## methylated amorphous SiO2 (a model of SiOCH), with 2.8 Si-CH3 and 1.4 OH per nm², reaction O-H* + Ru(cymene)(chd) → O-Ru(chd)(cymene·H)* (Ru(cymene)(chd) = (1,3-cyclohexadiene)(p-cymene)ruthenium), 1.45 nm² cell
ωB97M-V//r2SCAN+rVV10 results
remark: not checked against measurements; one patch of a glass that a learned potential made; the slab may have a lower form
reaction energy (from the separated reactants to the adsorbed products): -0.24 eV